{"compound": "theta-aluminum oxide", "system": "magnesium incorporated on the aluminum sublattice (Mg_Al), S = 1/2 center of charge 0 and roughly C1 symmetry, on the Al site coordinated by 6 O at 1.93 Å on average", "method": "DD-PBE0 on HSE06 geometries", "remark": "HSE06, which gave the structure, may spread the hole too far", "net unpaired spin on all aluminum atoms combined [electrons]": -0.01, "net unpaired spin on all magnesium atoms combined [electrons]": 0.00, "net unpaired spin on all oxygen atoms combined [electrons]": 1.02}
{"compound": "wurtzite AlN", "space_group": "P63mc", "system": "B on Al's site next to B on Al's site, charge +1, spin 1/2, about C1 symmetry", "method": "r2SCAN on HSE06 geometries", "net unpaired spin on all aluminum atoms combined [electrons]": 0.01, "net unpaired spin on all boron atoms combined [electrons]": -0.01, "net unpaired spin on all nitrogen atoms combined [electrons]": 1.00}